Compound	Symmetry	System	Method	Remark	Workfunction [eV]
Zr4ZnGa	P4/mcc	(101) surface, 6.1 Å film	r2SCAN meta-GGA	-	3.6
FeCo5Al4	P4/mmm	(110) surface, 6.0 Å film	r2SCAN meta-GGA	doubtful	4.9
IrCo₂Al₄(0001) surface	R3̄m, #166	slab thickness = 12.9 Å	rev-vdW-DF2	-	4.6
PtGaAl₄(1 1 0) surface	I4₁/amd, #141	slab thickness = 10.5 Å	r2SCAN+SOC	-	4.6